thermal ALD of NiAl on Al-terminated NiAl(100) from Ni(CH2CHCH2)Cp, then Al(CH3)3, doses: 10 Pa for 2 s then 100 Pa for 10 s, with 5 s purges; a mean-field microkinetic model on RPBE//rev-vdW-DF2 (worse than guessing on published processes) (remark: this model missed its lab check; growth from the precursor alone may be false; the precursor already loosens a ligand as it lands; the model has no sink for the precursor's carbon, so any that stays limits growth; saturation is unsure, as dense layers rebuild the surface; no growth of NiAl, with solid C favoured; that may be false, as this functional puts deposition too far uphill); net Al growth per cycle at 100 °C 0.00 atoms/nm²; net Ni growth per cycle at 100 °C 0.00 atoms/nm²
thermal ALD of Ni2Al3 on Al-terminated Ni2Al3(10-11) from NiCl2, then Al(CH3)3, then H2, doses: 10 Pa for 2 s then 100 Pa for 10 s then 100 Pa for 10 s, with 5 s purges; a mean-field microkinetic model on r²SCAN+rVV10//rev-vdW-DF2 (worse than guessing on published processes) (remark: this model missed its lab check; growth may be false or begin too cold, as the functionals may put it too far downhill; growth from the precursor alone may be false; self-limited growth, with solid C favoured; the amount may depend on the film's assumed reach); net Al growth per cycle at 300 °C 12 atoms/nm²; net Ni growth per cycle at 300 °C 7.8 atoms/nm²